Calculated properties

Tl₄SnS₃ (P2₁/c) by G0W0 with spin-orbit coupling -> calculated band-gap energy 1.17 eV
CaCdSe₂ (P3m1) by r2SCAN meta-GGA -> formation energy -1.48 eV per atom
LaFeSnO₅ (P2₁) by r2SCAN+U+rVV10 -> magnetic moment per atom 0.00 μB per atom
Na6Mn2GaO3F7 (P3m1) by r2SCAN+U -> stabilisation energy of spiral magnetic order with respect to the lowest-energy collinear order 8.8 meV per magnetic atom, spin-spiral rotation angle per unit length 724 ° per nm, spin-spiral wavelength λ 5 Å, deviation from collinearity of the nearest mutually rotated spins in the spin spiral 60 degrees